DFT results

a-In–Ga–Zn–O with cation ratio In:Ga:Zn = 3:1:1, In atom (bonded to 4 O and 1 H; to 5 O without the defect; 2.11 Å from the defect) at an O vacancy holding one H (charge -1; as H on metal; the missing O was bonded to 4 In; nearest metals In at 2.2 Å, In at 2.3 Å, In at 2.5 Å, In at 2.6 Å and Ga at 3.5 Å) by DFT-r2SCAN (remark: not checked against measurements; a learned potential made the glass; it may ionize in a larger cell; metals trap two of the electrons, and in HSE06 such forms are almost never as stable as charge +1; without the cell's charged background, about 0.2 eV higher per unit of positive charge; with the core hole its sign may differ) → initial-state indium 1s core-electron binding energy minus its mean value in the film without defects 0.68 eV, initial-state In 1s core-level binding energy shift relative to the same atom in the defect-free structure 0.36 eV
a-In–Ga–Zn–O with cation ratio In:Ga:Zn = 1:4:1, In atom (bonded to 6 O; 2.82 Å from the defect) at interstitial H (charge +1; as a hydroxyl; nearest metals Ga at 2.3 Å, In at 2.8 Å, Ga at 3.0 Å, Zn at 3.1 Å and Ga at 3.2 Å) by DFT-r2SCAN (remark: not checked against measurements; a learned potential made the glass; includes a lasting rearrangement of the glass; without the cell's charged background, about 0.2 eV higher per unit of positive charge; with the core hole its sign may differ) → initial-state indium 1s core-electron binding energy minus its mean value in the film without defects -0.18 eV, initial-state In 1s core-level binding energy shift relative to the same atom in the defect-free structure 0.13 eV
In-Ga-O in the amorphous phase (In:Ga at. ratio 2:1), In atom (bonded to 6 O; 3.92 Å from the defect) at interstitial H (charge -1; as H on metal; nearest metals In at 1.8 Å, Ga at 2.5 Å, Ga at 2.8 Å, Ga at 2.9 Å and Ga at 3.0 Å) by DFT-r2SCAN (remark: not checked against measurements; a learned potential made the glass; usually not the lowest form at this charge; includes a lasting rearrangement of the glass; without the cell's charged background, about 0.2 eV higher per unit of positive charge; with the core hole its sign may differ) → initial-state indium 1s core-electron binding energy minus its mean value in the film without defects 0.20 eV, initial-state In 1s core-level binding energy shift relative to the same atom in the defect-free structure 0.14 eV
In-Zn-O in the amorphous phase (In:Zn at. ratio 2:1), In atom (bonded to 6 O; 3.99 Å from the defect) at an O vacancy (charge 0; the missing O was bonded to 3 In; nearest metals In at 1.9 Å, In at 2.0 Å, In at 2.5 Å, Zn at 3.0 Å and Zn at 3.1 Å) by DFT-r2SCAN (remark: not checked against measurements; a learned potential made the glass; with the core hole its sign may differ) → initial-state indium 1s core-electron binding energy minus its mean value in the film without defects 0.51 eV, initial-state In 1s core-level binding energy shift relative to the same atom in the defect-free structure 0.34 eV
In-Zn-O in the amorphous phase (In:Zn at. ratio 5:1), In atom (bonded to 6 O; 2.71 Å from the defect) at interstitial H (charge +1; as a hydroxyl; nearest metals Zn at 2.4 Å, In at 2.6 Å, In at 2.7 Å, In at 3.0 Å and In at 3.1 Å) by DFT-r2SCAN (remark: not checked against measurements; a learned potential made the glass; without the cell's charged background, about 0.2 eV higher per unit of positive charge; with the core hole its sign may differ) → initial-state indium 1s core-electron binding energy minus its mean value in the film without defects 0.43 eV, initial-state In 1s core-level binding energy shift relative to the same atom in the defect-free structure 0.10 eV
amorphous In-Ga oxide (In:Ga = 3:1), In atom (bonded to 5 O; 3.49 Å from the defect) at interstitial H (charge -1; as H on metal; nearest metals Ga at 1.6 Å, In at 2.3 Å, In at 3.0 Å, Ga at 3.4 Å and In at 3.5 Å) by DFT-r2SCAN (remark: not checked against measurements; a learned potential made the glass; usually not the lowest form at this charge; includes a lasting rearrangement of the glass; without the cell's charged background, about 0.2 eV higher per unit of positive charge; with the core hole its sign may differ) → initial-state indium 1s core-electron binding energy minus its mean value in the film without defects 0.37 eV, initial-state In 1s core-level binding energy shift relative to the same atom in the defect-free structure -0.02 eV
In-Ga-O in the amorphous phase (In:Ga at. ratio 1:1), In atom (bonded to 6 O; to 5 O without the defect; 3.09 Å from the defect) at interstitial H (charge -1; as H on metal; nearest metals Ga at 1.7 Å, In at 1.8 Å, Ga at 2.7 Å, In at 3.1 Å and Ga at 3.3 Å) by DFT-r2SCAN (remark: not checked against measurements; a learned potential made the glass; usually not the lowest form at this charge; includes a lasting rearrangement of the glass; without the cell's charged background, about 0.2 eV higher per unit of positive charge; with the core hole its sign may differ) → initial-state indium 1s core-electron binding energy minus its mean value in the film without defects -0.31 eV, initial-state In 1s core-level binding energy shift relative to the same atom in the defect-free structure -0.28 eV
a-In–Ga–Zn–O with cation ratio In:Ga:Zn = 4:2:3, In atom (bonded to 4 O; to 5 O without the defect; 2.52 Å from the defect) at an O vacancy with one H 2.8 Å away (charge -1; as H on metal; the missing O was bonded to 3 In; the metals nearest to the vacant site are In at 1.9 Å, In at 2.0 Å, In at 2.5 Å, In at 3.1 Å and In at 3.2 Å) by DFT-r2SCAN (remark: not checked against measurements; a learned potential made the glass; metals trap two of the electrons, and in HSE06 such forms are almost never as stable as charge +1; without the cell's charged background, about 0.2 eV higher per unit of positive charge; with the core hole its sign may differ) → initial-state indium 1s core-electron binding energy minus its mean value in the film without defects 0.27 eV, initial-state In 1s core-level binding energy shift relative to the same atom in the defect-free structure 0.39 eV
amorphous In-Ga-Zn oxide (In:Ga:Zn = 2:3:1), In atom (neighbours O at 2.08, 2.11, 2.16, 2.40 and 2.60 Å; H at 1.80 Å; nearest metal Zn at 3.05 Å; 1.8 Å from the defect) at interstitial H (charge -1; as H on metal; nearest metals In at 1.8 Å, Zn at 1.9 Å, Ga at 2.3 Å, In at 2.6 Å and In at 3.5 Å) by DFT-r2SCAN (remark: not checked against measurements; a learned potential made the glass; usually not the lowest form at this charge; includes a lasting rearrangement of the glass; without the cell's charged background, about 0.2 eV higher per unit of positive charge; with the core hole its sign may differ) → initial-state indium 1s core-electron binding energy minus its mean value in the film without defects 0.33 eV, initial-state In 1s core-level binding energy shift relative to the same atom in the defect-free structure 0.13 eV
a-In–Ga–Zn–O with cation ratio In:Ga:Zn = 10:1:1, In atom (bonded to 5 O; 2.82 Å from the defect) at an O vacancy (charge 0; the missing O was bonded to 3 In and 1 Ga; nearest metals Ga at 1.5 Å, In at 2.2 Å, In at 2.2 Å, In at 2.8 Å and In at 3.6 Å) by DFT-r2SCAN (remark: not checked against measurements; a learned potential made the glass; the structure isn't a minimum in HSE06; includes a lasting rearrangement of the glass; with the core hole its sign may differ) → initial-state indium 1s core-electron binding energy minus its mean value in the film without defects 0.53 eV, initial-state In 1s core-level binding energy shift relative to the same atom in the defect-free structure -0.29 eV
a-In–Ga–Zn–O with cation ratio In:Ga:Zn = 1:1:2, In atom (with a share of the trapped electrons; neighbours O at 2.11 and 2.16 Å; nearest metal Ga at 3.18 Å; 2.97 Å from the defect) at interstitial H (charge -1; as a hydroxyl; nearest metals Ga at 2.3 Å, Zn at 2.4 Å, In at 3.0 Å, Ga at 3.1 Å and In at 3.1 Å) by DFT-r2SCAN (remark: not checked against measurements; a learned potential made the glass; it may ionize in a larger cell; metals trap two of the electrons, and in HSE06 such forms are almost never as stable as charge +1; without the cell's charged background, about 0.2 eV higher per unit of positive charge; with the core hole its sign may differ) → initial-state indium 1s core-electron binding energy minus its mean value in the film without defects -0.17 eV, initial-state In 1s core-level binding energy shift relative to the same atom in the defect-free structure -0.12 eV
In2O3 in the amorphous state, In atom (bonded to 6 O; 3.47 Å from the defect) at an O vacancy holding one H (charge +1; as H on metal; the missing O was bonded to 4 In; nearest metals In at 2.0 Å, In at 2.1 Å, In at 2.2 Å, In at 2.9 Å and In at 3.5 Å) by DFT-r2SCAN (remark: not checked against measurements; a learned potential made the glass; without the cell's charged background, about 0.2 eV higher per unit of positive charge; with the core hole its sign may differ) → initial-state indium 1s core-electron binding energy minus its mean value in the film without defects 0.03 eV, initial-state In 1s core-level binding energy shift relative to the same atom in the defect-free structure 0.18 eV
a-In–Ga–Zn–O with cation ratio In:Ga:Zn = 3:2:1, In atom (neighbours O at 2.05, 2.11, 2.11, 2.13 and 2.28 Å; nearest metal Ga at 2.84 Å; 2.27 Å from the defect) at an O vacancy (charge +2; the missing O was bonded to 1 In, 2 Ga and 1 Zn; nearest metals In at 2.3 Å, Ga at 2.3 Å, Ga at 2.4 Å, Zn at 2.9 Å and Ga at 3.0 Å) by DFT-r2SCAN (remark: not checked against measurements; a learned potential made the glass; without the cell's charged background, about 0.2 eV higher per unit of positive charge; with the core hole its sign may differ) → initial-state indium 1s core-electron binding energy minus its mean value in the film without defects 0.47 eV, initial-state In 1s core-level binding energy shift relative to the same atom in the defect-free structure 0.50 eV
a-In–Ga–Zn–O with cation ratio In:Ga:Zn = 3:1:2, In atom (bonded to 6 O; 3.20 Å from the defect) at interstitial H (charge +1; as a hydroxyl; nearest metals Zn at 2.4 Å, Zn at 2.5 Å, Zn at 2.7 Å, Zn at 2.8 Å and Ga at 3.1 Å) by DFT-r2SCAN (remark: not checked against measurements; a learned potential made the glass; without the cell's charged background, about 0.2 eV higher per unit of positive charge; with the core hole its sign may differ) → initial-state indium 1s core-electron binding energy minus its mean value in the film without defects -0.44 eV, initial-state In 1s core-level binding energy shift relative to the same atom in the defect-free structure 0.04 eV
non-crystalline InGaZnO4 formed by cooling at 3 kelvin per picosecond, In atom (bonded to 6 O; 3.42 Å from the defect) at an O vacancy with one H 2.2 Å away (charge -1; as H on metal; the missing O was bonded to 2 Ga and 1 Zn; the metals nearest to the vacant site are Ga at 1.6 Å, Ga at 1.6 Å, Zn at 2.1 Å, Ga at 3.2 Å and Zn at 3.4 Å) by DFT-r2SCAN (remark: not checked against measurements; a learned potential made the glass; metals trap two of the electrons, and in HSE06 such forms are almost never as stable as charge +1; without the cell's charged background, about 0.2 eV higher per unit of positive charge; with the core hole its sign may differ) → initial-state indium 1s core-electron binding energy minus its mean value in the film without defects -0.17 eV, initial-state In 1s core-level binding energy shift relative to the same atom in the defect-free structure -0.01 eV
In-Zn-O in the amorphous phase (In:Zn at. ratio 1:2), In atom (bonded to 5 O; 3.77 Å from the defect) at an O vacancy holding one H (charge -1; as H on metal; the missing O was bonded to 4 Zn; nearest metals Zn at 1.8 Å, Zn at 1.8 Å, Zn at 2.0 Å, Zn at 2.1 Å and Zn at 2.9 Å) by DFT-r2SCAN (remark: not checked against measurements; a learned potential made the glass; it may ionize in a larger cell; metals trap two of the electrons, and in HSE06 such forms are almost never as stable as charge +1; without the cell's charged background, about 0.2 eV higher per unit of positive charge; with the core hole its sign may differ) → initial-state indium 1s core-electron binding energy minus its mean value in the film without defects 0.19 eV, initial-state In 1s core-level binding energy shift relative to the same atom in the defect-free structure 0.03 eV